Crystal	Space group	Method	Remark	Highest zone-center phonon frequency [cm⁻¹]
rhombohedral SrAg2Zn	R3m, #160	SevenNet-l3i5 (machine-learned potential)	without LO-TO splitting	148
NiAl5	P4/mmm	MACE-MPA-0 (machine-learned potential)	without LO-TO splitting	280
TiTaMo3	Fmm2	EAM (force field)	without LO-TO splitting	279
tetragonal Hf2IrCo2	P4/mbm, #127	PET-OMat-S (machine-learned potential)	without LO-TO splitting	293
monoclinic TaPdNiTe3	P2_1/m, #11	rVV10	without LO-TO splitting	232
monoclinic HgZn4SeTe4	Cm, #8	GGA-PBEsol	without LO-TO splitting	208
tetragonal Cu4ZrS4	I-42m, #121	MACE-MPA-0 (machine-learned potential)	without LO-TO splitting	409
rhombohedral lithium hafnium chloride	R-3, #148	rVV10	without LO-TO splitting	318
trigonal SrMgIrO6	P312, #149	GGA-PBEsol	without LO-TO splitting	754
cubic Cr2Pt6B	Fm-3m, #225	r2SCAN meta-GGA	without LO-TO splitting	611
orthorhombic La3SnSb2	Immm, #71	AM05	without LO-TO splitting	145
Sc5SbTe4	I4/m	GGA-PBEsol	without LO-TO splitting	225
rhombohedral La6RhCo	R-3, #148	SevenNet-0 (machine-learned potential)	without LO-TO splitting	119
monoclinic Cs2SrZn2Se4	C2/m, #12	GGA-PBEsol	without LO-TO splitting	231
YAuSi	Pnma	GGA-PBEsol	without LO-TO splitting	326
orthorhombic MnPt2Zn8	Immm, #71	SevenNet-l3i5 (machine-learned potential)	not the ground state; without LO-TO splitting	224
triclinic Mg5Rh4Ga2	P-1, #2	GGA-PBEsol	without LO-TO splitting	329
tetragonal Rb3O4F	I4/mmm, #139	GGA-PBEsol	without LO-TO splitting	1202
monoclinic TaSn2S4Se2	C2/m, #12	rVV10	without LO-TO splitting	311
rhombohedral RuTlF6	R-3m, #166	GGA-PBEsol	without LO-TO splitting	631
tetragonal ScHfAg4	P4/mmm, #123	PET-OMAD-S (machine-learned potential)	without LO-TO splitting	224
trigonal Al4PAsSb2	P3m1, #156	PET-OMAD-S+D3(BJ) (machine-learned potential)	without LO-TO splitting	421
tetragonal La3Ag2Zn	P4/mmm, #123	PET-OMAD-S (machine-learned potential)	doubtful: it relaxed to a cell whose proportions differ from the given one's by over 8%; without LO-TO splitting	121
hexagonal Ta2Ni3Al	P6_3/mmc, #194	GGA-PBEsol	without LO-TO splitting	436